DFT results

[r2SCAN meta-GGA] YAuIn [P-62m]: theoretical density = 9.74 g/cm³, formation energy with respect to competing phases = -75 meV atom⁻¹, cohesive energy = 4.18 eV/atom, density of states at the Fermi level = 0.34 per eV per atom
[DFT (PBE)] V3HC2O2 [R-3m]: theoretical density = 5.08 g/cm³, cohesive energy = 6.14 eV/atom, density of states at the Fermi level = 0.52 per eV per atom